Calculated properties

GaV3O9 (space group P63/m) by r2SCAN → magnetic moment 0.00 μ_B/atom
h-boron nitride by HSE06+D3 → magnetic moment 0.00 μ_B/atom
CaNiSn (space group Pnma) by r2SCAN → magnetic moment 0.00 μ_B/atom
LaRuSi (space group P4/nmm) by r2SCAN+rVV10 → magnetic moment 0.00 μ_B/atom